formula & symmetry & case & theory & relative change in the (0001) interplanar spacing [%] \\
\hline
SnMoS4 & P-6m2 & -1% biaxial strain in the (0001) plane & PBE+D3(BJ) & 0.356 \\